Computed values

HSE06 predicts that Sr2CaMgZn2N4 [Amm2, no. 38] has a calculated bandgap energy of 1.21 eV. HSE06 gives CdHg2ZnTeS3 [Amm2, no. 38] (under +2.25% shear between [010] and [001]) a calculated bandgap energy of 0.90 eV. HSEsol predicts that ZnTe (zinc telluride) has a calculated bandgap energy of 2.10 eV. When ZnTe (F-43m) is measured, the band gap is 2.3 eV (zincblende). HSE06 predicts that CuAgZnSiS4 [I-4, no. 82] has a calculated bandgap energy of 2.41 eV. SCAN0 predicts that HP-clinoenstatite MgSiO3 (biaxially strained by -2.25% in the (001) plane, cell otherwise fixed) has a calculated bandgap energy of 8.04 eV. As measured, unstrained MgSiO3 (enstatite, Pbca) has a band gap of 8.8 eV (300 K, normal-incidence specular reflectance). LDA gives Zr3Co [Cmcm] a calculated bandgap energy of 0.00 eV. LDA gives KCuTe (potassium copper telluride) [P-6m2, no. 187] a calculated bandgap energy of 0.62 eV. PBEsol predicts that Li3InAl2Se6 (lithium indium aluminum selenide) [I-4, no. 82] has a calculated bandgap energy of 2.31 eV.